Relaxed structures from a DFT study of C on Si's site near the interface of SiO2 on 4H-SiC(11-20)

They can include metastable forms and reference structures, such as a clean host or a free molecule. Learned potentials proposed many of the starting structures, and made any amorphous part.

A periodic cell (C81H4O57Si105, charge -2), relaxed in r2SCAN:
247
Lattice="10.6618 0 0 0 10.0772 0 0.455 0.5969 26.1351" pbc="T T T"
C 8.099 2.152 0.513
Si 2.826 0.17 0.639
Si 7.942 0.246 0.643
C 2.838 2.092 0.608
Si 4.585 5.212 0.734
C 4.53 7.097 0.684
Si 6.3 7.786 0.655
Si 1.028 2.656 0.783
Si 6.353 2.737 0.757
C 0.931 4.555 0.787
C 6.334 4.622 0.835
Si 9.914 5.392 0.805
C 10.051 7.26 0.761
C 1.087 9.547 0.754
C 6.306 9.589 0.755
Si 1.163 7.705 0.891
Si 9 2.736 2.104
Si 0.092 0.194 2.216
Si 5.462 0.156 2.185
Si 3.716 2.684 2.2
C 7.256 7.136 2.226
Si 9.018 7.824 2.232
C 3.659 9.634 2.236
C 8.985 9.701 2.218
C 0.118 2.079 2.273
C 5.468 2.066 2.282
C 3.679 4.572 2.255
C 9.025 4.638 2.284
Si 1.909 5.188 2.292
Si 7.247 5.262 2.308
Si 3.709 7.74 2.262
C 1.97 7.058 2.383
C 8.132 2.111 3.739
Si 2.788 0.184 3.76
Si 8.112 0.213 3.752
C 2.79 2.079 3.762
Si 1.007 2.698 3.795
Si 6.351 2.704 3.785
C 1.012 4.582 3.831
C 6.348 4.597 3.832
Si 4.579 5.222 3.786
Si 9.901 5.235 3.807
C 4.606 7.121 3.794
C 9.903 7.138 3.797
Si 1.02 7.744 3.825
Si 6.378 7.769 3.766
C 1.012 9.632 3.779
C 6.34 9.647 3.808
Si 0.123 0.184 5.312
Si 5.463 0.185 5.317
C 0.125 2.077 5.343
C 5.46 2.082 5.342
Si 3.683 2.7 5.301
Si 9.011 2.709 5.291
C 3.684 4.592 5.335
C 9.016 4.598 5.349
Si 1.91 5.222 5.341
Si 7.24 5.23 5.34
C 7.248 7.123 5.332
Si 3.696 7.745 5.314
Si 9.017 7.755 5.32
C 3.681 9.632 5.323
C 9.008 9.644 5.321
C 1.917 7.117 5.362
Si 2.795 0.181 6.85
Si 8.123 0.187 6.85
C 2.793 2.077 6.857
C 8.124 2.082 6.858
Si 1.015 2.7 6.867
Si 6.347 2.703 6.865
C 1.021 4.59 6.888
C 6.352 4.592 6.887
Si 4.578 5.221 6.861
Si 9.907 5.225 6.867
C 4.582 7.116 6.863
C 9.912 7.121 6.873
Si 1.026 7.743 6.875
Si 6.358 7.745 6.853
C 1.016 9.631 6.871
C 6.347 9.632 6.877
C 5.458 2.076 8.419
C 10.788 2.077 8.424
Si 3.68 2.696 8.388
Si 9.011 2.701 8.394
C 3.69 4.586 8.412
C 9.022 4.59 8.412
Si 1.915 5.218 8.412
Si 7.245 5.22 8.407
C 1.919 7.115 8.418
C 7.25 7.115 8.403
Si 3.695 7.736 8.388
Si 9.024 7.741 8.398
C 3.683 9.625 8.404
C 9.013 9.63 8.404
Si 5.461 10.257 8.401
Si 10.79 10.259 8.401
C 2.789 2.066 9.928
C 8.121 2.074 9.946
Si 4.585 5.211 9.941
Si 9.917 5.217 9.935
C 4.592 7.106 9.923
C 9.923 7.112 9.942
Si 1.033 7.737 9.945
Si 6.368 7.736 9.929
C 6.346 9.625 9.95
Si 2.792 10.25 9.935
Si 8.124 10.255 9.934
Si 1.014 2.697 9.959
Si 6.344 2.695 9.953
C 1.031 4.585 9.963
C 6.361 4.584 9.957
C 1.013 9.629 9.953
Si 3.707 7.716 11.448
C 5.447 2.07 11.506
C 10.776 2.084 11.527
Si 3.671 2.684 11.454
Si 9.005 2.696 11.479
C 3.699 4.566 11.488
C 9.037 4.584 11.478
Si 1.932 5.214 11.494
Si 7.259 5.211 11.481
C 1.932 7.108 11.482
C 7.282 7.108 11.464
Si 9.053 7.74 11.476
C 3.68 9.607 11.483
C 9.008 9.627 11.478
Si 5.446 10.255 11.479
Si 10.785 10.262 11.49
C 2.742 2.036 12.939
C 4.651 7.037 12.926
C 8.088 2.049 13.019
C 6.382 4.571 13.043
Si 4.601 5.159 13.031
Si 9.953 5.233 12.99
C 9.957 7.116 13.025
Si 1.078 7.744 13.032
Si 6.387 7.738 12.972
C 1.002 9.62 13.03
C 6.308 9.629 13.015
Si 2.769 10.233 13.015
Si 8.087 10.229 13.009
Si 1.023 2.726 13.07
Si 6.334 2.688 13.059
C 1.086 4.623 13.072
Si 3.862 7.678 14.427
Si 3.573 2.591 14.464
Si 8.983 2.73 14.463
C 9.041 4.61 14.502
Si 7.289 5.296 14.519
C 7.266 7.155 14.517
Si 9.023 7.702 14.548
C 3.722 9.52 14.513
C 8.992 9.558 14.492
Si 10.703 10.216 14.529
C 5.363 2.032 14.588
C 10.73 2.038 14.587
C 3.732 4.493 14.628
Si 1.998 5.324 14.623
C 2.079 7.205 14.558
Si 5.454 10.213 14.608
H 8.504 9.933 15.399
H 2.885 2.069 15.659
O 4.766 7.254 15.76
O 3.066 9.465 15.844
O 5.484 2.677 15.905
O 6.44 4.995 15.883
O 0.965 5.063 15.851
Si 10.018 5.314 15.938
O 9.705 6.924 15.873
O 0.569 9.47 15.884
O 6.207 9.453 15.862
O 8.484 2.329 15.992
O 0.372 2.448 15.979
Si 4.998 4.265 16.036
Si 6.309 7.803 15.998
Si 1.783 8.398 15.996
Si 9.732 2.798 16.955
O 9.614 4.417 17.238
O 6.995 7.431 17.418
O 1.638 7.589 17.375
O 4.385 4.559 17.483
O 9.828 2.035 18.331
Si 7.135 8.069 18.929
Si 1.636 7.8 18.984
O 5.745 8.873 19.049
O 8.526 8.908 18.974
Si 4.543 4.322 19.075
O 3.167 8.153 19.299
O 0.504 8.896 19.322
O 3.923 2.917 19.479
O 6.089 4.345 19.483
O 3.88 10.512 19.618
O 3.738 5.471 19.848
Si 9.393 2.145 19.892
O 1.339 6.47 19.87
Si 4.383 9.028 19.88
O 7.861 2.574 19.97
Si 9.739 9.241 20.015
O 7.211 7.028 20.151
Si 3.378 1.722 20.391
O 1.773 1.863 20.413
O 9.71 0.696 20.467
O 10.266 3.236 20.687
Si 6.93 3.653 20.697
Si 2.455 5.725 20.802
O 6.955 10.272 21.263
Si 1.037 2.952 21.361
O 1.851 4.352 21.366
O 7.741 4.844 21.399
O 9.645 8.436 21.397
O 4.573 8.636 21.433
Si 7.152 6.321 21.615
O 5.946 3.023 21.779
O 3.845 1.646 21.929
O 2.98 6.624 22.044
O 5.616 6.334 22.146
Si 4.385 7.358 22.415
C 6.946 10.233 22.475
O 8.063 7.017 22.743
Si 5.156 2.064 22.787
Si 8.914 8.377 22.832
O 0.986 2.344 22.851
O 6.005 0.721 23.228
O 7.813 9.547 23.198
O 8.208 2.224 23.641
O 4.402 7.886 23.929
O 10.057 8.357 23.965
O 4.628 2.82 24.093
O 10.146 4.026 24.116
Si 0.868 3.225 24.207
O 2.314 4.003 24.336
O 7.594 4.717 24.403
Si 8.645 3.391 24.542
Si 3.707 3.637 25.146
Si 3.967 8.368 25.41
Si 10.253 9.03 25.434
O 4.354 5.086 25.542
Si 7.746 5.875 25.534
O 7.398 7.491 25.489
O 0.947 9.981 25.534
O 3.899 10.01 25.484
O 0.775 2.492 25.647
O 9.082 10.097 25.558
H 6.015 2.905 25.747
O 9.35 5.771 25.724
O 2.465 7.774 25.707
H 1.92 5.543 26.053

A periodic cell (C81H4O57Si105, charge -2), relaxed in r2SCAN:
247
Lattice="10.6618 0 0 0 10.0772 0 0.455 0.5969 26.1351" pbc="T T T"
C 7.988 2.118 0.491
Si 2.8 0.153 0.641
Si 7.889 0.211 0.648
C 2.793 2.07 0.607
Si 4.541 5.193 0.717
C 4.51 7.078 0.68
C 10 7.25 0.727
Si 6.279 7.76 0.675
Si 0.996 2.651 0.785
Si 6.261 2.727 0.824
C 0.912 4.549 0.793
C 6.305 4.608 0.847
Si 9.895 5.372 0.784
C 1.056 9.539 0.768
C 6.272 9.562 0.789
Si 1.127 7.694 0.882
Si 8.96 2.729 2.087
Si 5.426 0.138 2.209
Si 0.064 0.19 2.22
Si 3.664 2.67 2.206
Si 8.985 7.809 2.225
C 3.628 9.618 2.243
C 8.956 9.691 2.205
C 5.411 2.046 2.329
C 0.077 2.076 2.276
C 3.651 4.559 2.258
C 8.991 4.632 2.268
Si 1.884 5.18 2.294
Si 7.21 5.256 2.322
C 7.224 7.127 2.253
Si 3.682 7.725 2.258
C 1.937 7.05 2.377
Si 8.08 0.203 3.748
C 8.097 2.103 3.727
Si 2.757 0.174 3.764
C 2.748 2.07 3.77
Si 0.968 2.693 3.8
Si 6.314 2.695 3.807
C 0.982 4.577 3.832
C 6.318 4.587 3.843
Si 4.549 5.212 3.788
Si 9.871 5.227 3.798
C 4.575 7.111 3.797
C 9.876 7.131 3.788
Si 0.993 7.737 3.823
Si 6.348 7.76 3.781
C 0.981 9.625 3.783
C 6.31 9.637 3.824
Si 0.096 0.179 5.315
Si 5.435 0.18 5.328
C 0.093 2.072 5.347
Si 3.652 2.694 5.305
Si 8.982 2.704 5.286
C 3.656 4.586 5.338
C 8.989 4.593 5.344
Si 1.882 5.217 5.341
Si 7.213 5.225 5.346
C 7.223 7.117 5.341
Si 3.669 7.739 5.316
Si 8.991 7.749 5.317
C 3.653 9.626 5.326
C 8.981 9.639 5.317
C 5.429 2.076 5.359
C 1.889 7.113 5.36
Si 8.099 0.183 6.85
Si 2.77 0.178 6.853
C 2.766 2.074 6.862
C 8.099 2.08 6.856
Si 0.989 2.698 6.87
Si 6.321 2.7 6.874
C 0.997 4.587 6.89
C 6.329 4.589 6.893
Si 4.554 5.218 6.864
Si 9.884 5.222 6.864
C 4.559 7.112 6.863
C 9.888 7.118 6.869
Si 1.002 7.74 6.874
Si 6.335 7.742 6.86
C 0.992 9.628 6.872
C 6.324 9.628 6.884
C 5.437 2.075 8.426
C 10.766 2.076 8.427
Si 3.659 2.696 8.391
Si 8.99 2.7 8.392
C 3.669 4.585 8.415
C 9.001 4.589 8.412
Si 1.894 5.218 8.413
Si 7.225 5.22 8.41
C 1.899 7.114 8.416
C 7.231 7.114 8.406
Si 3.675 7.736 8.388
Si 9.005 7.741 8.397
C 3.663 9.624 8.404
C 8.993 9.63 8.402
Si 5.44 10.256 8.405
Si 10.769 10.259 8.403
C 2.77 2.068 9.931
C 8.103 2.076 9.946
Si 4.568 5.214 9.944
Si 9.9 5.219 9.935
C 4.576 7.107 9.922
C 9.907 7.114 9.94
Si 1.017 7.739 9.944
Si 6.352 7.737 9.933
Si 2.775 10.252 9.934
Si 8.108 10.256 9.934
Si 0.996 2.699 9.961
Si 6.327 2.697 9.956
C 1.014 4.587 9.965
C 6.345 4.586 9.961
C 0.997 9.631 9.954
C 6.331 9.627 9.95
Si 3.694 7.721 11.447
C 5.432 2.075 11.506
C 10.761 2.089 11.529
Si 3.656 2.689 11.456
Si 8.991 2.7 11.477
C 3.686 4.572 11.492
C 9.024 4.589 11.479
Si 1.918 5.219 11.495
Si 7.245 5.217 11.485
C 1.918 7.112 11.478
C 7.271 7.113 11.466
Si 9.041 7.744 11.476
C 3.667 9.612 11.476
C 8.997 9.631 11.477
Si 5.433 10.26 11.477
Si 10.772 10.266 11.492
C 2.729 2.046 12.941
C 4.646 7.043 12.922
C 8.075 2.055 13.015
C 6.372 4.58 13.047
Si 4.59 5.166 13.036
Si 9.942 5.24 12.992
C 9.947 7.123 13.027
Si 6.38 7.746 12.976
Si 1.069 7.751 13.028
C 0.993 9.627 13.031
C 6.302 9.636 13.009
Si 2.759 10.242 13.005
Si 8.079 10.235 13.008
Si 1.011 2.732 13.071
Si 6.322 2.697 13.055
C 1.075 4.63 13.075
Si 3.861 7.692 14.418
Si 3.563 2.603 14.467
Si 8.972 2.737 14.457
C 9.031 4.619 14.503
Si 7.279 5.31 14.525
C 2.078 7.217 14.544
C 7.256 7.171 14.529
C 3.721 9.534 14.487
C 8.985 9.566 14.494
Si 10.699 10.217 14.538
C 5.352 2.046 14.578
C 10.719 2.041 14.587
C 3.724 4.505 14.639
Si 1.991 5.337 14.627
Si 9.015 7.71 14.553
Si 5.446 10.232 14.591
H 8.495 9.944 15.398
H 2.88 2.081 15.665
O 4.759 7.285 15.761
O 3.058 9.508 15.808
O 5.497 2.688 15.889
O 6.434 5.018 15.893
O 0.956 5.079 15.854
Si 10.009 5.32 15.942
O 9.693 6.93 15.881
O 0.561 9.454 15.891
O 6.195 9.488 15.853
O 8.466 2.337 15.982
O 0.357 2.461 15.976
Si 5 4.269 16.048
Si 6.297 7.842 16.008
Si 1.805 8.413 15.977
Si 9.712 2.802 16.948
O 9.603 4.418 17.24
O 1.796 7.579 17.341
O 4.422 4.532 17.514
O 6.96 7.535 17.457
O 9.783 2.01 18.306
Si 1.908 7.795 18.944
Si 7.236 8.191 18.942
O 8.728 8.857 18.947
Si 4.723 4.185 19.073
O 3.488 8.054 19.197
O 5.965 9.179 19.163
O 0.786 8.928 19.26
O 4.439 2.645 19.37
O 6.281 4.444 19.401
O 1.556 6.481 19.818
Si 9.474 2.092 19.895
Si 4.544 9.039 19.945
Si 9.998 9.181 19.94
O 3.745 10.396 19.929
O 3.762 5.101 19.968
O 7.949 2.532 20.117
O 7.211 7.172 20.178
O 9.866 0.633 20.411
O 2.107 2.184 20.415
Si 3.681 1.796 20.531
O 10.389 3.173 20.637
Si 7.102 3.795 20.66
Si 2.537 5.673 20.841
O 8.006 4.998 21.248
O 9.977 8.307 21.293
Si 1.149 3.018 21.381
O 4.816 8.542 21.448
O 1.692 4.525 21.571
Si 7.285 6.397 21.607
O 6.117 3.412 21.834
O 4.205 1.938 22.009
O 3.144 6.611 21.998
O 5.789 6.288 22.23
O 6.264 0.774 22.372
Si 4.538 7.302 22.443
O 8.19 9.772 22.455
O 8.188 7.133 22.716
Si 9.129 8.429 22.666
O 1.007 2.269 22.812
Si 5.678 2.278 22.927
C 6.978 9.983 23.04
O 7.244 2.33 23.889
O 10.142 8.447 23.913
O 9.814 3.486 23.982
O 4.369 7.798 23.952
O 6.608 9.367 23.999
O 4.709 2.854 24.154
Si 0.73 3.066 24.2
O 2.187 3.89 24.367
O 7.525 4.767 24.391
Si 8.297 3.295 24.626
Si 3.661 3.599 25.113
Si 3.952 8.352 25.401
Si 10.223 9.057 25.413
O 3.873 9.993 25.49
O 9.036 10.133 25.502
O 4.254 5.076 25.553
Si 7.767 5.854 25.567
O 7.488 7.459 25.587
O 0.908 10.009 25.554
O 0.645 2.49 25.706
O 9.389 5.627 25.669
O 2.437 7.777 25.706
H 5.888 2.927 25.839
H 1.908 5.529 26.059

A periodic cell (C81H4O57Si105, charge -1, net moment 1 μB), relaxed in r2SCAN:
247
Lattice="10.6618 0 0 0 10.0772 0 0.455 0.5969 26.1351" pbc="T T T"
C 8.114 2.162 0.526
Si 2.816 0.18 0.639
Si 8.032 0.283 0.638
C 2.835 2.095 0.605
Si 4.577 5.197 0.727
C 4.528 7.089 0.678
C 10.048 7.263 0.75
Si 6.3 7.693 0.654
C 1.082 9.551 0.746
Si 1.024 2.664 0.775
Si 6.362 2.733 0.76
C 0.931 4.562 0.781
C 6.333 4.615 0.824
Si 9.914 5.393 0.797
Si 1.161 7.709 0.887
C 6.383 9.541 0.857
Si 9.008 2.748 2.123
Si 0.1 0.205 2.216
Si 3.704 2.691 2.201
C 7.253 7.143 2.223
Si 9.027 7.82 2.227
C 3.656 9.639 2.234
C 8.978 9.704 2.214
Si 5.429 0.184 2.259
C 0.12 2.087 2.271
C 5.464 2.072 2.283
C 3.677 4.576 2.252
C 9.024 4.647 2.281
Si 1.905 5.191 2.29
Si 7.245 5.252 2.306
Si 3.705 7.736 2.265
C 1.968 7.063 2.377
C 8.132 2.118 3.742
Si 2.78 0.192 3.769
Si 8.119 0.225 3.763
C 2.788 2.084 3.76
Si 1.006 2.705 3.8
Si 6.351 2.712 3.796
C 1.011 4.589 3.827
C 6.347 4.603 3.827
Si 4.574 5.224 3.789
Si 9.9 5.24 3.81
C 4.603 7.124 3.792
C 9.9 7.145 3.79
Si 1.02 7.747 3.827
Si 6.373 7.762 3.777
C 1.006 9.636 3.774
C 6.346 9.645 3.805
Si 0.123 0.191 5.318
Si 5.457 0.193 5.33
C 0.125 2.083 5.341
C 5.459 2.087 5.34
Si 3.681 2.706 5.307
Si 9.012 2.716 5.301
C 3.683 4.597 5.332
C 9.016 4.604 5.346
Si 1.908 5.226 5.345
Si 7.239 5.232 5.345
C 7.248 7.127 5.328
Si 3.692 7.747 5.321
Si 9.018 7.759 5.324
C 3.678 9.637 5.319
C 9.006 9.649 5.317
C 1.913 7.123 5.358
Si 2.792 0.187 6.856
Si 8.123 0.193 6.856
C 2.792 2.082 6.855
C 8.124 2.088 6.857
Si 1.014 2.706 6.873
Si 6.347 2.708 6.872
C 1.02 4.595 6.886
C 6.351 4.597 6.884
Si 4.576 5.225 6.866
Si 9.907 5.23 6.872
C 4.58 7.12 6.86
C 9.91 7.127 6.868
Si 1.024 7.747 6.879
Si 6.356 7.748 6.859
C 1.014 9.636 6.867
C 6.347 9.636 6.871
C 5.458 2.08 8.417
C 10.787 2.082 8.422
Si 3.68 2.701 8.393
Si 9.011 2.706 8.4
C 3.689 4.59 8.41
C 9.021 4.595 8.41
Si 1.914 5.223 8.417
Si 7.245 5.225 8.411
C 1.917 7.119 8.415
C 7.248 7.119 8.399
Si 3.693 7.741 8.393
Si 9.023 7.746 8.401
C 3.682 9.629 8.401
C 9.012 9.635 8.401
Si 5.459 10.262 8.405
Si 10.789 10.265 8.405
C 2.788 2.071 9.926
C 8.12 2.078 9.945
Si 4.584 5.216 9.945
Si 9.916 5.221 9.939
C 4.59 7.11 9.921
C 9.922 7.117 9.939
Si 1.032 7.742 9.948
Si 6.366 7.74 9.932
C 6.345 9.629 9.946
Si 2.791 10.254 9.939
Si 8.123 10.259 9.938
Si 1.014 2.701 9.963
Si 6.344 2.699 9.957
C 1.03 4.59 9.961
C 6.36 4.588 9.955
C 1.012 9.633 9.951
C 5.447 2.074 11.504
C 10.775 2.089 11.526
Si 3.671 2.688 11.457
Si 9.005 2.7 11.482
C 3.699 4.571 11.486
C 9.037 4.588 11.477
Si 1.932 5.219 11.497
Si 7.258 5.215 11.484
C 1.93 7.112 11.48
C 7.28 7.112 11.461
Si 3.705 7.721 11.451
Si 9.052 7.744 11.478
C 3.679 9.611 11.481
C 9.008 9.631 11.476
Si 5.444 10.259 11.481
Si 10.784 10.266 11.493
C 2.741 2.04 12.938
C 4.65 7.041 12.925
C 8.087 2.053 13.018
C 6.381 4.574 13.041
Si 4.6 5.163 13.033
Si 9.953 5.237 12.992
C 9.956 7.12 13.024
Si 1.076 7.748 13.033
Si 6.386 7.742 12.973
C 1.001 9.624 13.029
C 6.307 9.633 13.014
Si 2.768 10.237 13.017
Si 8.085 10.233 13.011
Si 1.023 2.73 13.071
Si 6.334 2.692 13.061
C 1.085 4.627 13.071
Si 3.86 7.682 14.427
Si 3.573 2.593 14.466
Si 8.983 2.734 14.464
C 9.041 4.614 14.501
Si 7.289 5.3 14.52
C 7.265 7.158 14.515
Si 9.022 7.706 14.549
C 3.722 9.523 14.513
C 8.991 9.562 14.491
Si 10.702 10.22 14.531
C 5.362 2.035 14.589
C 10.73 2.041 14.586
C 3.731 4.496 14.627
Si 1.997 5.328 14.624
C 2.078 7.209 14.556
Si 5.453 10.216 14.611
H 8.502 9.938 15.398
H 2.881 2.07 15.658
O 4.765 7.255 15.758
O 3.066 9.467 15.844
O 5.482 2.68 15.905
O 6.439 4.998 15.883
O 0.964 5.066 15.851
Si 10.018 5.318 15.94
O 9.705 6.928 15.873
O 0.568 9.472 15.884
O 6.206 9.453 15.862
O 8.484 2.332 15.992
O 0.373 2.453 15.976
Si 4.997 4.269 16.035
Si 6.307 7.803 15.996
Si 1.782 8.401 15.995
Si 9.733 2.802 16.953
O 9.614 4.42 17.239
O 6.991 7.427 17.416
O 1.637 7.589 17.373
O 4.383 4.565 17.483
O 9.832 2.035 18.328
Si 7.138 8.066 18.923
Si 1.64 7.795 18.981
O 8.53 8.902 18.968
Si 4.539 4.32 19.071
O 5.754 8.877 19.054
O 3.175 8.136 19.297
O 0.514 8.896 19.326
O 3.928 2.91 19.474
O 6.085 4.343 19.486
O 3.871 10.502 19.615
Si 9.392 2.14 19.884
O 3.737 5.46 19.859
O 1.339 6.468 19.874
Si 4.385 9.021 19.872
O 7.857 2.563 19.968
Si 9.744 9.239 20.004
O 7.214 7.028 20.152
Si 3.374 1.717 20.378
O 1.77 1.864 20.406
O 9.709 0.692 20.465
O 10.256 3.23 20.693
Si 6.928 3.645 20.688
Si 2.452 5.721 20.804
O 6.954 10.284 21.275
Si 1.033 2.95 21.352
O 1.842 4.352 21.377
O 7.741 4.832 21.398
O 9.639 8.434 21.389
O 4.577 8.633 21.43
Si 7.156 6.312 21.607
O 5.963 3.014 21.793
O 3.843 1.645 21.921
O 2.983 6.617 22.051
O 5.624 6.333 22.156
Si 4.389 7.354 22.403
C 6.937 10.223 22.483
O 8.075 6.991 22.746
Si 5.152 2.055 22.776
O 0.987 2.334 22.845
Si 8.909 8.363 22.815
O 5.998 0.713 23.244
O 7.79 9.514 23.204
O 8.22 2.16 23.709
O 4.409 7.893 23.924
O 10.051 8.351 23.956
O 4.629 2.803 24.098
O 10.144 4.02 24.103
Si 0.868 3.217 24.192
O 2.31 4.002 24.333
O 7.592 4.685 24.396
Si 8.658 3.378 24.532
Si 3.702 3.63 25.13
Si 3.97 8.367 25.396
Si 10.257 9.024 25.413
O 4.358 5.076 25.535
Si 7.751 5.848 25.514
O 7.399 7.47 25.476
O 0.94 9.991 25.529
O 3.956 10.016 25.517
O 9.076 10.091 25.547
O 0.769 2.497 25.642
O 9.351 5.763 25.715
O 2.466 7.793 25.7
H 6.042 2.833 25.758
H 1.918 5.547 26.044

A periodic cell (C81H4O57Si105, charge -2), relaxed in r2SCAN:
247
Lattice="10.6618 0 0 0 10.0772 0 0.455 0.5969 26.1351" pbc="T T T"
C 8.098 2.13 0.471
Si 2.813 0.139 0.645
Si 7.874 0.232 0.57
C 2.83 2.055 0.596
Si 6.304 2.664 0.723
Si 4.571 5.151 0.718
C 4.51 7.027 0.663
C 10.036 7.216 0.724
Si 6.288 7.623 0.653
C 1.077 9.514 0.749
Si 1.027 2.623 0.768
C 0.929 4.52 0.768
C 6.332 4.567 0.833
Si 9.911 5.351 0.779
Si 1.152 7.669 0.872
C 6.296 9.459 0.854
Si 9.007 2.717 2.09
Si 0.081 0.162 2.209
Si 3.699 2.643 2.193
C 3.673 4.528 2.243
C 7.243 7.105 2.22
Si 9.013 7.805 2.207
C 3.634 9.599 2.24
C 8.979 9.677 2.189
Si 5.422 0.102 2.288
C 5.456 2.001 2.26
C 0.113 2.051 2.254
C 9.021 4.614 2.261
Si 1.901 5.151 2.28
Si 7.24 5.221 2.302
Si 3.697 7.697 2.252
C 1.957 7.022 2.363
Si 8.117 0.183 3.732
C 8.125 2.083 3.706
Si 2.765 0.154 3.764
C 2.78 2.048 3.752
Si 0.997 2.672 3.786
Si 6.345 2.672 3.769
C 1.004 4.556 3.816
C 6.341 4.564 3.816
Si 4.57 5.188 3.777
Si 9.894 5.213 3.792
C 4.593 7.087 3.781
C 9.889 7.114 3.772
Si 1.008 7.717 3.813
Si 6.365 7.727 3.768
C 0.998 9.605 3.77
C 6.34 9.603 3.822
Si 0.112 0.159 5.305
Si 5.454 0.162 5.328
C 0.116 2.054 5.327
C 5.454 2.058 5.324
Si 3.675 2.677 5.293
Si 9.003 2.687 5.276
C 3.677 4.567 5.321
C 9.009 4.576 5.329
Si 1.903 5.2 5.33
Si 7.232 5.203 5.331
C 1.905 7.095 5.344
C 7.239 7.096 5.319
Si 3.684 7.721 5.307
Si 9.008 7.735 5.306
C 3.672 9.609 5.313
C 8.997 9.623 5.304
Si 2.786 0.165 6.845
Si 8.116 0.169 6.837
C 2.785 2.06 6.845
C 8.116 2.065 6.838
C 4.573 7.099 6.847
Si 6.351 7.728 6.846
Si 1.006 2.685 6.858
Si 6.339 2.685 6.854
C 1.016 4.574 6.872
C 6.345 4.574 6.873
Si 4.57 5.205 6.851
Si 9.901 5.208 6.853
C 9.902 7.105 6.853
Si 1.016 7.727 6.861
C 1.007 9.615 6.858
C 6.341 9.614 6.868
C 5.451 2.064 8.404
C 10.78 2.068 8.412
Si 3.673 2.686 8.38
Si 9.005 2.692 8.378
C 3.683 4.576 8.398
C 9.017 4.58 8.393
Si 1.908 5.209 8.399
Si 7.241 5.21 8.396
C 1.909 7.104 8.4
C 7.241 7.104 8.387
Si 3.686 7.728 8.377
Si 9.015 7.733 8.382
C 3.676 9.615 8.39
C 9.006 9.622 8.389
Si 5.452 10.246 8.391
Si 10.782 10.251 8.394
C 2.781 2.062 9.918
C 8.114 2.071 9.929
Si 6.337 2.693 9.939
C 1.025 4.581 9.949
C 6.358 4.581 9.94
Si 4.581 5.207 9.929
Si 9.911 5.216 9.918
C 4.585 7.101 9.906
C 9.916 7.11 9.922
Si 1.028 7.735 9.929
Si 6.36 7.734 9.914
C 1.009 9.626 9.939
C 6.34 9.623 9.936
Si 2.786 10.243 9.922
Si 8.12 10.253 9.921
Si 1.008 2.694 9.952
Si 3.665 2.688 11.442
C 7.277 7.112 11.444
Si 3.7 7.722 11.429
C 5.44 2.075 11.492
C 10.77 2.088 11.522
Si 9 2.7 11.462
C 3.695 4.571 11.474
C 9.034 4.587 11.46
Si 1.929 5.218 11.48
Si 7.255 5.217 11.462
C 1.925 7.111 11.463
Si 9.046 7.746 11.456
C 3.674 9.611 11.468
C 9.005 9.631 11.461
Si 5.439 10.261 11.468
Si 10.779 10.267 11.475
C 2.734 2.049 12.933
C 4.651 7.047 12.905
C 8.079 2.058 12.997
Si 6.326 2.699 13.043
C 6.378 4.581 13.026
Si 4.597 5.171 13.015
Si 9.952 5.242 12.967
C 9.953 7.126 13.003
Si 1.073 7.757 13.008
Si 6.388 7.752 12.951
C 0.998 9.633 13.02
C 6.31 9.639 12.997
Si 2.767 10.246 12.998
Si 8.085 10.236 12.992
Si 1.014 2.737 13.071
C 1.085 4.633 13.059
Si 8.969 2.749 14.435
Si 3.863 7.696 14.399
Si 3.568 2.61 14.455
C 9.04 4.63 14.476
Si 7.289 5.314 14.496
C 2.079 7.221 14.528
C 7.263 7.174 14.502
Si 9.021 7.719 14.522
C 3.724 9.537 14.485
C 8.99 9.574 14.479
Si 10.7 10.228 14.524
C 10.711 2.049 14.6
C 5.355 2.052 14.572
C 3.731 4.512 14.622
Si 1.997 5.341 14.604
Si 5.449 10.239 14.576
H 8.499 9.947 15.384
H 2.873 2.096 15.652
O 4.766 7.28 15.74
O 0.961 5.074 15.833
O 3.067 9.488 15.818
O 6.199 9.489 15.838
O 5.479 2.697 15.896
O 6.45 5.017 15.867
Si 10.016 5.338 15.908
O 9.707 6.947 15.851
O 0.567 9.473 15.879
O 8.424 2.373 15.955
O 0.311 2.452 16.013
Si 5.008 4.288 16.022
Si 6.302 7.843 15.967
Si 1.794 8.415 15.955
Si 9.645 2.845 16.941
O 9.583 4.466 17.215
O 1.711 7.581 17.324
O 6.969 7.534 17.417
O 4.45 4.605 17.495
O 9.596 2.124 18.342
Si 1.798 7.784 18.921
Si 7.2 8.208 18.889
O 8.654 8.946 18.936
Si 4.687 4.276 19.057
O 5.887 9.147 19.104
O 3.388 8 19.187
O 4.314 2.744 19.33
O 0.703 8.928 19.277
O 6.233 4.456 19.471
O 3.65 10.411 19.573
O 1.451 6.469 19.805
Si 4.439 9.05 19.823
Si 9.377 2.174 19.941
O 3.748 5.223 19.941
Si 9.917 9.251 19.943
O 7.201 7.165 20.104
Si 3.504 1.745 20.284
O 1.949 2.156 20.299
O 7.865 2.581 20.299
O 9.842 0.714 20.385
O 10.313 3.254 20.675
Si 6.991 3.848 20.785
Si 2.495 5.731 20.817
Si 1.098 3.039 21.342
O 9.833 8.426 21.317
O 7.844 5.064 21.421
O 4.644 8.711 21.387
O 1.752 4.5 21.526
Si 7.19 6.535 21.597
O 4.037 1.648 21.795
O 5.9 3.411 21.873
O 3.041 6.712 21.98
O 5.659 6.415 22.122
Si 4.434 7.442 22.377
Si 5.257 2.191 22.715
O 7.966 7.418 22.691
Si 9.034 8.643 22.719
O 8.346 10.109 22.674
O 1.065 2.297 22.783
O 6.315 0.987 22.879
C 7.543 0.837 23.523
O 8.171 2.101 23.635
O 4.411 7.93 23.903
O 10.104 8.394 23.914
O 10.082 3.785 24.045
O 4.583 2.77 24.056
Si 0.889 3.124 24.173
O 2.289 3.963 24.338
O 7.614 4.574 24.399
Si 8.643 3.275 24.672
Si 3.701 3.593 25.129
Si 3.963 8.339 25.396
Si 10.256 8.997 25.41
O 4.333 5.053 25.516
Si 7.754 5.768 25.524
O 7.402 7.382 25.47
O 0.931 9.968 25.532
O 3.934 9.979 25.518
O 9.05 10.031 25.543
O 0.775 2.44 25.633
H 5.934 3.105 25.681
O 9.37 5.655 25.678
O 2.455 7.758 25.678
O 6.678 0.954 25.899
H 1.92 5.51 26.036
